DFT results

compound  symmetry  functional  result
Rb2HgF6  Fm-3m  vdW-DF-cx  lowest ω_opt(Γ) (< 0 if imaginary) 26.39 cm-1
ordered LiBa0.25Sr0.75P  C2/m  PBEsol  mass density 3.416 g/cm³; ⟨d_NN⟩ 2.746 Å; cell parameter a 17.83 Å; cell length b 4.381 Å; unit cell dimension c 7.590 Å; interaxial angle β in the conventional cell 115.2 °